Calculated properties

* Mg4S2TeSe in Pm: PBEsol mean distance from Mg to its 4 nearest neighbours 2.567 Å
* MgZn3Cl8 in P1: r²SCAN mean distance from Mg to its 4 nearest neighbours 2.346 Å